Calculated properties

[DFT (r2SCAN)] FeSi-type RuSi in P213: energy relative to the CsCl type structure = -10.93 meV/atom